Simulation summary

When a neutral Se monovacancy (site 1 of 3) in Mo4 S4 Se3 Te1 (No. 8) (24-atom supercell, elemental reference states) is calculated with MACE-MPA-0+D3(BJ) (machine-learned potential), the formation energy is 2.76 eV.
We ran PBEsol+DMFT on Ti-site Ta (3-fold site) in C2 Ti1 W1 (No. 157) (1 out of 9) and found that its largest lasting moment of a d shell in the paramagnet is 0.167 μB and its largest instantaneous moment of a d shell is 1.529 μB.
We ran MEAM (force field) on Ni4 Pd1 (No. 139) and found that its elastic constant C44 is 110.3 GPa, its Poisson's ratio (Hill average) is 0.311, its longitudinal speed of sound in a polycrystal is 5.551 km/s, its transverse speed of sound in a polycrystal is 2.909 km/s and its elastic Debye temperature is 425.4 K.
When At1 Cs1 Mn1 O6 (No. 149) is calculated with hybrid DFT (HSE06), the calculated gap between filled and empty levels is 2.076 eV and the largest spin moment on one atom is 2.902 μB.
When the (0 0 1) face of Al1 Fe1 Ge1 (No. 129) (21.9 Å thick layer) is calculated with AM05, the work function is 3.75 eV.
We ran TPSS on the (0 0 1) face of alpha-CsReO4 (No. 141) (14.7 Å thick layer) and found that its electron affinity is 3.07 eV.
We ran MACE-MPA-0 (machine-learned potential) on a neutral Y monovacancy in AuCu3-type YPd3 (32-atom supercell, Pd-rich conditions) and found that its formation energy is 1.44 eV.
We ran HISS on neutral Fe on the Sn site in Fe1 O4 Sn1 Zn1 (No. 74) (28 atoms/cell) and found that its net spin moment of the cell is 22 μB and its largest spin moment on one atom is 3.936 μB.
When B-site Fe in w-BN (1 out of 36) is calculated with r²SCAN+rVV10 (remark: doubtful), the calculated widest gap near the Fermi level is 2.386 eV. In the lab, undoped BN (hexagonal, P63/mmc) shows a band gap of 6.4 eV (approximate).
When Si-site Mg in zinc blende SiC (1 out of 27) is calculated with DFT (r2SCAN), the net spin moment of the cell is 2 μB and the largest spin moment on one atom is 0.208 μB.
We ran TASK on a two-dimensional (2D) nanosheet of Br2 Hf1 S2 and found that its electron affinity is 3.82 eV.
We ran r²SCAN+SOC on the (0 1 0) face of Br5 Ca4 P1 (No. 12) (6.2 Å thick layer) (remark: doubtful: it includes the strain energy of another functional's geometry) and found that its surface energy is 0.62 J/m².
When the (0 1 0) face of Br5 Li3 Tl2 (No. 12) (8.3 Å thick layer) is calculated with DFT (LDA) (remark: doubtful: it includes the strain energy of another functional's geometry), the surface energy is 0.31 J/m².
When Sr substituting for La in LaIn2Sn (P4/mmm) (1 in 8) is calculated with DFT-PBEsol, the substitution energy is 0.81 eV.
We ran DFT (r2SCAN) on Mg2 O3 Zn1 (No. 139) and found that its lattice constant a is 2.990 Å and its lattice constant c is 12.66 Å.
We ran SOGGA on the (11-20) face of C2 P1 Se1 Ti4 (No. 187) (8.0 Å thick layer) (remark: doubtful: it includes the strain energy of another functional's geometry) and found that its surface energy is 2.44 J/m².
We ran WC on the (11-20) face of Ga1 O3 Si1 (No. 162) (9.4 Å thick layer) and found that its electron affinity is 4.07 eV.
When the (1 0 0) face of Ca1 Ni1 Ru1 Si2 (No. 119) (5.9 Å thick layer) is calculated with hybrid DFT (HSE06), the calculated band gap is 0.00 eV.
We ran HSEsol on the (11-20) face of La1 Rb1 Se2 (No. 166) (17.6 Å thick layer) and found that its ionization potential is 4.81 eV.
We ran DFT (r2SCAN) on the (001) surface of LaVO4 (I41/a) (14.8 Å film) and found that its electron affinity is 3.71 eV.
We ran hybrid DFT (HSE06) on the (10-10) face of Al3 As1 Sb2 (No. 186) (7.3 Å thick layer) and found that its calculated band gap is 1.50 eV.
When Cr1 Ta12 (No. 166) is calculated with PBEsol+DMFT, the calculated band gap is 0.00 eV.
When Hf4CuZn (P4/mcc) is calculated with DFT-PBEsol, the formation energy is -0.11 eV per atom.
When Pd-site Cr in Pd2 Ta1 (No. 71) (1 out of 18) is calculated with PET-OMat-S (machine-learned potential), the substitution energy is 1.89 eV.